Mo<sub>5</sub>NbZr<sub>2</sub> (#12); r2SCAN meta-GGA; bulk resistivity at room temperature 11.5 uOhm cm
Mg2Pt4Zn2B (I4/mmm); r2SCAN meta-GGA; bulk resistivity at room temperature 19.1 uOhm cm
NiYSi<sub>2</sub> (#166); r2SCAN meta-GGA; bulk resistivity at room temperature 14.5 uOhm cm
Hf<sub>4</sub>BN<sub>3</sub> (#221); r2SCAN meta-GGA; bulk resistivity at room temperature 20.7 uOhm cm